DFT results

r²SCAN run on tetragonal InO8V2Y in I-4, neutral oxygen monovacancy (v_O) (3-fold site), 24-atom supercell finished: net spin moment of the cell = 2 μB, largest spin moment on one atom = 1.205 μB
PBEsol+U run on HfTiO4 in Pmma, N substituting for O (next to 3 Hf), 12.5% N finished: net spin moment of the cell = 1 μB, largest spin moment on one atom = 0.387 μB
HSE06 run on trigonal AlIn2P2Sb in P3m1, neutral indium monovacancy (V_In) (site 1 of 4), 36-atom supercell (remark: doubtful) finished: net spin moment of the cell = 0.500 μB, largest spin moment on one atom = 0.067 μB
PBE run on orthorhombic AlB2P3 in Cmc2_1, neutral boron monovacancy (V_B), 72-atom supercell (remark: doubtful) finished: net spin moment of the cell = 0.991 μB
PBE run on hexagonal AgO2Sc in P6_3/mmc, neutral silver on the scandium site (Ag_Sc), 32-atom supercell (remark: doubtful: the moment doesn't fit the electron count, so bands are partly filled on this k-mesh) finished: net spin moment of the cell = 1.625 μB, largest spin moment on one atom = 0.512 μB
r²SCAN run on MnCr2O4 in F-43m, Sn substituting for Cr, 1 in 8 (remark: doubtful: the moment doesn't fit the electron count, so bands are partly filled on this k-mesh) finished: net spin moment of the cell = 21.05 μB, largest spin moment on one atom = 3.927 μB
r²SCAN+D3(BJ) run on tetragonal AgI (silver monoiodide) in I-4m2, iodine-site tellurium (Te_I), +3% (001) epitaxial strain, dopant fraction 1/16 (remark: doubtful: the moment doesn't fit the electron count, so bands are partly filled on this k-mesh) finished: net spin moment of the cell = 0.730 μB, largest spin moment on one atom = 0.129 μB
PBE run on tetragonal HfO8Si2Sn in I-4m2, silicon-site indium (In_Si) (site 1 of 2), x_In = 25% finished: net spin moment of the cell = 0.999 μB, largest spin moment on one atom = 0.092 μB
PBEsol+D3 run on CsAlO2 in Fd-3m, Zn substituting for Al, 1 in 8 (remark: doubtful: a missing or small moment may come from starting with too little spin, or none) finished: net spin moment of the cell = 0.000 μB, largest spin moment on one atom = 0.000 μB
LDA run on rhombohedral Bi2Te3 (dibismuth tritelluride) in R-3m, neutral bismuth monovacancy (V_Bi), 35-atom supercell (remark: doubtful: the moment doesn't fit the electron count, so bands are partly filled on this k-mesh) finished: net spin moment of the cell = 0.596 μB, largest spin moment on one atom = 0.102 μB
r²SCAN+D3(BJ) run on trigonal MgSiN2 (magnesium silicon nitride) in P3m1, nitrogen-site sulfur (S_N) (3-fold site), sublattice concentration 1/18 (remark: doubtful: the moment doesn't fit the electron count, so bands are partly filled on this k-mesh) finished: net spin moment of the cell = 0.556 μB, largest spin moment on one atom = 0.020 μB
PBE run on beta-Si3N4 in P63/m, C substituting for N (site 1 of 2), 1 in 16 finished: net spin moment of the cell = 1 μB, largest spin moment on one atom = 0.760 μB